First-principles data

## amorphous InGaZnO4 (cooled at 3 K/ps), Zn atom (with a share of the trapped electrons; neighbours O at 1.96, 2.21 and 2.31 Å; nearest metal Zn at 2.53 Å; 1.57 Å from the defect) at an O vacancy with one H 3.4 Å away (charge -1; as H on metal; the missing O was bonded to 2 Ga and 2 Zn; the metals nearest to the vacant site are Zn at 1.3 Å, Zn at 1.6 Å, Ga at 2.3 Å, In at 2.8 Å and Ga at 3.2 Å)
LAK ΔSCF on r2SCAN geometries results
remark: not checked against measurements; a learned potential made the glass; it may ionize in a larger cell; metals trap two of the electrons, and in HSE06 such forms are almost never as stable as charge +1; without the cell's charged background, about 0.2 eV higher per unit of positive charge
core-level Zn 2p binding-energy shift (relative to its element's mean in the defect-free film): -0.23 eV

## amorphous oxide with a metal composition of In:Ga:Zn = 1:3:6, Zn atom (with a share of the trapped electrons; neighbours O at 1.90, 2.05 and 2.19 Å; nearest metal Zn at 2.41 Å; 4.21 Å from the defect) at interstitial H (charge -1; as a hydroxyl; nearest metals Zn at 2.6 Å, Zn at 2.6 Å, Zn at 2.6 Å, Ga at 2.6 Å and Zn at 2.8 Å)
r2SCAN ΔSCF results
remark: not checked against measurements; a learned potential made the glass; it may ionize in a larger cell; metals trap two of the electrons, and in HSE06 such forms are almost never as stable as charge +1; includes a lasting rearrangement of the glass; without the cell's charged background, about 0.2 eV higher per unit of positive charge
core-level Zn 2p binding-energy shift (relative to its element's mean in the defect-free film): -0.29 eV

## amorphous In-Ga-Zn oxide (In:Ga:Zn = 3:2:1), Zn atom (neighbours O at 2.00, 2.05, 2.06 and 2.07 Å; H at 1.71 Å; nearest metal In at 3.08 Å; 1.71 Å from the defect) at an O vacancy with one H 2.9 Å away (charge -1; as H on metal; the missing O was bonded to 1 In, 1 Ga and 2 Zn; the metals nearest to the vacant site are Ga at 1.7 Å, In at 1.9 Å, Zn at 2.2 Å, Zn at 2.3 Å and In at 3.6 Å)
r2SCAN ΔSCF results
remark: not checked against measurements; a learned potential made the glass; it may ionize in a larger cell; metals trap two of the electrons, and in HSE06 such forms are almost never as stable as charge +1; without the cell's charged background, about 0.2 eV higher per unit of positive charge
core-level Zn 2p binding-energy shift (relative to its element's mean in the defect-free film): -0.39 eV

## a-Ga-Zn-O (cation ratio Ga:Zn = 2:1), Zn atom (with a share of the trapped electrons; neighbours O at 1.99, 2.06 and 2.12 Å; nearest metal Zn at 2.38 Å; 4.31 Å from the defect) at interstitial H (charge -1; as a hydroxyl; nearest metals Ga at 2.4 Å, Zn at 2.6 Å, Zn at 2.7 Å, Zn at 3.1 Å and Ga at 3.2 Å)
r2SCAN ΔSCF results
remark: not checked against measurements; a learned potential made the glass; metals trap two of the electrons; without the cell's charged background, about 0.2 eV higher per unit of positive charge
core-level Zn 2p binding-energy shift (relative to its element's mean in the defect-free film): -0.39 eV

## amorphous oxide with a metal composition of In:Ga:Zn = 2:1:3, Zn atom (neighbours O at 1.92, 1.93 and 2.04 Å; H at 1.69 Å; nearest metal In at 2.76 Å; 1.69 Å from the defect) at an O vacancy holding one H (charge +1; as H on metal; the missing O was bonded to 1 In, 1 Ga and 1 Zn; nearest metals Zn at 1.9 Å, In at 2.2 Å, In at 3.0 Å, Zn at 3.1 Å and Zn at 3.1 Å)
r2SCAN ΔSCF results
remark: not checked against measurements; a learned potential made the glass; includes a lasting rearrangement of the glass; without the cell's charged background, about 0.2 eV higher per unit of positive charge
core-level Zn 2p binding-energy shift (relative to its element's mean in the defect-free film): 0.10 eV

## amorphous oxide with a metal composition of In:Ga:Zn = 1:1:4, Zn atom (with a share of the trapped electrons; neighbours O at 1.97, 2.05 and 2.07 Å; nearest metal Zn at 2.50 Å; 1.58 Å from the defect) at an O vacancy with one H 2.9 Å away (charge -1; as H on metal; the missing O was bonded to 4 Zn; the metals nearest to the vacant site are Zn at 1.1 Å, Zn at 1.6 Å, Zn at 2.2 Å, Zn at 3.2 Å and Zn at 3.3 Å)
LAK ΔSCF on r2SCAN geometries results
remark: not checked against measurements; a learned potential made the glass; metals trap two of the electrons, and in HSE06 such forms are almost never as stable as charge +1; includes a lasting rearrangement of the glass; without the cell's charged background, about 0.2 eV higher per unit of positive charge
core-level Zn 2p binding-energy shift (relative to its element's mean in the defect-free film): 0.04 eV

## a-In-Zn-O (cation ratio In:Zn = 1:2), Zn atom (with a share of the trapped electrons; neighbours O at 1.90, 1.94 and 1.99 Å; nearest metal In at 2.54 Å; 2.31 Å from the defect) at interstitial H (charge -1; as a hydroxyl; nearest metals Zn at 2.3 Å, Zn at 2.5 Å, In at 2.6 Å, In at 2.6 Å and In at 2.8 Å)
r2SCAN ΔSCF results
remark: not checked against measurements; a learned potential made the glass; it may ionize in a larger cell; metals trap two of the electrons, and in HSE06 such forms are almost never as stable as charge +1; includes a lasting rearrangement of the glass; without the cell's charged background, about 0.2 eV higher per unit of positive charge
core-level Zn 2p binding-energy shift (relative to its element's mean in the defect-free film): -0.44 eV

## a-Ga-Zn-O (cation ratio Ga:Zn = 1:2), Zn atom (neighbours O at 1.99, 2.00 and 2.02 Å; H at 1.61 Å; nearest metal Zn at 2.70 Å; 1.61 Å from the defect) at interstitial H (charge -1; as H on metal; nearest metals Zn at 1.6 Å, Zn at 1.7 Å, Zn at 2.9 Å, Zn at 3.1 Å and Ga at 3.2 Å)
LAK ΔSCF on r2SCAN geometries results
remark: not checked against measurements; a learned potential made the glass; usually not the lowest form at this charge; without the cell's charged background, about 0.2 eV higher per unit of positive charge
core-level Zn 2p binding-energy shift (relative to its element's mean in the defect-free film): 0.06 eV

## cubic ZnSe, Cl atom occupying a Se lattice site paired with a N atom occupying a Se lattice site (ClSe–NSe), charge 0, atom: Zn with 1 N at 1.92 Å and 2 Se at 2.47 Å, 1.9 Å from the defect
r2SCAN ΔSCF results
remark: such values missed their lab check, which had only other elements
core-level Zn 2p binding-energy shift (relative to the perfect crystal): 0.06 eV
initial-state part of the Zn 2p shift (relative to the perfect crystal): -0.06 eV
final-state (screening) part of the Zn 2p shift (relative to the perfect crystal): 0.12 eV

## a-In-Zn-O (cation ratio In:Zn = 1:5), Zn atom (with a share of the trapped electrons; neighbours O at 2.00, 2.04 and 2.07 Å; nearest metal Zn at 2.82 Å; 1.68 Å from the defect) at an O vacancy (charge 0; the missing O was bonded to 4 Zn; nearest metals Zn at 1.7 Å, Zn at 1.8 Å, Zn at 1.9 Å, Zn at 2.1 Å and Zn at 3.2 Å)
HSE06 ΔSCF on r2SCAN geometries results
remark: not checked against measurements; a learned potential made the glass; it may ionize in a larger cell
core-level Zn 2p binding-energy shift (relative to its element's mean in the defect-free film): 0.07 eV

## amorphous SiO2 on amorphous InGaZnO4, Zn atom (bonded to 4 O at 1.95 to 2.19 Å and 1 Cl at 2.38 Å; bonded to the added Cl; 2.2 Å into the amorphous InGaZnO4 from the interface) at an O vacancy with added Cl (charge +1; 3.3 Å into the amorphous InGaZnO4 from the interface) in a stack
PBEsol ΔSCF on HSE06 geometries results
remark: atoms' shifts narrowly missed their lab check; one small model of the interface; includes a wider rearrangement of the stack
core-level Zn 2p binding-energy shift (relative to the mean line inside the amorphous InGaZnO4 without the defect): 0.62 eV
initial-state part of the Zn 2p shift (relative to the mean line inside the amorphous InGaZnO4 without the defect): 0.66 eV
final-state (screening) part of the Zn 2p shift (relative to the mean line inside the amorphous InGaZnO4 without the defect): -0.04 eV

## amorphous oxide with a metal composition of In:Ga:Zn = 3:1:2, Zn atom (neighbours O at 1.96, 1.96 and 1.97 Å; H at 1.62 Å; nearest metal Ga at 2.91 Å; 1.62 Å from the defect) at an O vacancy holding two H (charge 0; as two H on metals; the missing O was bonded to 1 In and 2 Zn; nearest metals Zn at 2.0 Å, In at 2.0 Å, Zn at 2.3 Å, In at 3.2 Å and Ga at 3.5 Å)
HSE06 ΔSCF on r2SCAN geometries results
remark: not checked against measurements; a learned potential made the glass
core-level Zn 2p binding-energy shift (relative to its element's mean in the defect-free film): -0.05 eV

## a-Al2O3/a-InGaZnO4 stack, Zn atom (bonded to 1 H at 1.79 Å and 3 O at 1.90 to 2.04 Å; bonded to the added H; 1.7 Å into the amorphous InGaZnO4 from the interface) at an O vacancy with added 2 H (charge +2; 1.7 Å into the amorphous InGaZnO4 from the interface) in a stack
HSE06 ΔSCF results
remark: atoms' shifts narrowly missed their lab check; one small model of the interface
core-level Zn 2p binding-energy shift (relative to the same atom without the defect): 0.94 eV

## amorphous oxide with a metal composition of In:Ga:Zn = 3:1:1, Zn atom (neighbours O at 1.90, 1.91 and 1.94 Å; nearest metal In at 2.97 Å; 3.68 Å from the defect) at interstitial H (charge +1; as a hydroxyl; nearest metals Ga at 2.4 Å, In at 2.6 Å, In at 2.7 Å, Zn at 2.8 Å and In at 3.0 Å)
r2SCAN ΔSCF results
remark: not checked against measurements; a learned potential made the glass; without the cell's charged background, about 0.2 eV higher per unit of positive charge
core-level Zn 2p binding-energy shift (relative to its element's mean in the defect-free film): 0.49 eV

## a-In-Zn-O (cation ratio In:Zn = 1:3), Zn atom (with a share of the trapped electrons; neighbours O at 1.97, 2.09 and 2.12 Å; nearest metal In at 2.55 Å; 4.7 Å from the defect) at interstitial H (charge -1; as a hydroxyl; nearest metals In at 2.6 Å, Zn at 2.7 Å, In at 2.7 Å, Zn at 2.9 Å and Zn at 2.9 Å)
r2SCAN ΔSCF results
remark: not checked against measurements; a learned potential made the glass; it may ionize in a larger cell; metals trap two of the electrons, and in HSE06 such forms are almost never as stable as charge +1; includes a lasting rearrangement of the glass; without the cell's charged background, about 0.2 eV higher per unit of positive charge
core-level Zn 2p binding-energy shift (relative to its element's mean in the defect-free film): 0.30 eV

## amorphous oxide with a metal composition of In:Ga:Zn = 1:3:2, Zn atom (neighbours O at 1.91, 2.01, 2.07 and 2.08 Å; nearest metal Ga at 3.08 Å; 2.51 Å from the defect) at interstitial H (charge +1; as a hydroxyl; nearest metals Zn at 2.5 Å, Zn at 2.5 Å, In at 2.6 Å, In at 2.7 Å and In at 2.8 Å)
r2SCAN ΔSCF results
remark: not checked against measurements; a learned potential made the glass; without the cell's charged background, about 0.2 eV higher per unit of positive charge
core-level Zn 2p binding-energy shift (relative to its element's mean in the defect-free film): 0.47 eV

## amorphous Ga-Zn oxide (Ga:Zn = 5:1), nearest metal to an H on metal at interstitial H (charge -1)
LAK ΔSCF on r2SCAN geometries results
remark: not checked against measurements; a learned potential made the glass; without the cell's charged background, about 0.2 eV higher per unit of positive charge; some sites include a lasting rearrangement of the glass; most sites probably have a lower form
core-level Zn 2p binding-energy shift (relative to its element's mean in the defect-free film, lowest of 6 sites where that is Zn): -0.36 eV
core-level Zn 2p binding-energy shift (relative to its element's mean in the defect-free film, highest of 6 sites where that is Zn): 0.63 eV

## CuAu-I ordered In0.5Ga0.5As, Zn atom occupying a Ga lattice site paired with an As vacancy (ZnGa–VAs), In and Ga in alternate (001) planes (the real alloy is mostly random), charge +2, atom: Zn with 3 As at 2.39 to 2.40 Å, part of the defect
PBEsol ΔSCF on r2SCAN geometries results
remark: such values missed their lab check, which had only other elements; one k-point can split like atoms by about 0.3 eV
core-level Zn 2p binding-energy shift (relative to Zn on Ga's site at charge -1): 1.00 eV

## amorphous oxide with a metal composition of In:Ga:Zn = 1:2:1, Zn atom (neighbours O at 1.85, 1.86 and 1.89 Å; nearest metal Ga at 2.99 Å; 2.54 Å from the defect) at an O vacancy (charge +2; the missing O was bonded to 2 In, 1 Ga and 1 Zn; nearest metals In at 2.3 Å, In at 2.5 Å, Ga at 2.5 Å, Zn at 2.5 Å and In at 3.3 Å)
LAK ΔSCF on r2SCAN geometries results
remark: not checked against measurements; a learned potential made the glass; without the cell's charged background, about 0.2 eV higher per unit of positive charge
core-level Zn 2p binding-energy shift (relative to its element's mean in the defect-free film): 0.78 eV

## a-Ga-Zn-O (cation ratio Ga:Zn = 1:5), Zn atom (neighbours O at 1.92, 1.96, 2.00 and 2.08 Å; nearest metal Zn at 2.99 Å), defect-free, quenched sample 6
HSE06 ΔSCF on r2SCAN geometries results
remark: not checked against measurements; a learned potential made the glass
core-level Zn 2p binding-energy shift (relative to its element's mean in the defect-free film): -0.17 eV